Simulation summary

ZnSe (No. 59), (100) facet, 4.0 Å film / HSE06 / electron affinity (EA): 3.2 eV [experiment: ZnSe (F-43m): electron affinity 4.09 eV (approximate value)]
ordered InP₀.₈₇₅Sb₀.₁₂₅ (No. 160), neutral In vacancy (site 1 of 8), 48-atom cell, from the pure elements / AM05 (remark: doubtful: it includes the strain energy of another functional's geometry) / E_form: 4.2 eV
Pb₄SSe₂Te (No. 160), (11-20) facet, 4.3 Å film / PBEsol / γ_surf: 0.3 J/m^2
Ga₂Rh₁₈La₃Si₁₀ (No. 5), middle pair / HSE06 (remark: doubtful: it includes the strain energy of another functional's geometry) / defect–defect interaction energy (negative if attractive): 0.012 eV
A15 Cr, (111) facet, 6.8 Å film / r2SCAN / E_vac − EF: 4.1 eV [experiment: Cr (Im-3m): work function 4.5 eV (approximate)]
Pd₁₄CrTe (No. 123), neutral Pd vacancy (site 2 of 5), 32-atom cell, from the pure elements / PBEsol / E_form: 1.5 eV
Sn₂AlMgSr (No. 119), neutral native Sn interstitial, 45-atom cell / HSE06 / density of states within about 0.4 eV of the Fermi energy: 0.290 states/eV per atom
ordered InP₀.₅As₀.₅ (No. 31), (100) facet, 6.3 Å film / HISS / calculated direct gap Eg,dir: 1.323 eV
GaSc₃Mg₂O₈ (No. 8), neutral Sc vacancy (site 3 of 3), 28-atom cell / r2SCAN / total spin moment per cell: 3 μB / maximum spin magnetic moment on a single atom: 0.670 μB
Ga₃Zn₄CuNd₂ (No. 115) / HISS / density of states within about 0.4 eV of the Fermi energy: 0.312 states/eV per atom / spin polarization near the Fermi level: -5.10 % / maximum spin magnetic moment on a single atom: 3.062 μB
Ru2Ge3 (P-4c2), Tc substituting for Ru (site 1 of 3), 1 in 16 / SCAN (remark: doubtful: it includes the strain energy of another functional's geometry) / energy of substitution: 1.0 eV
TiSrBaS₄ (No. 11) / vdW-DF2 / calculated widest band gap in the vicinity of the Fermi level: 2.209 eV / calculated occupied-unoccupied gap: 2.209 eV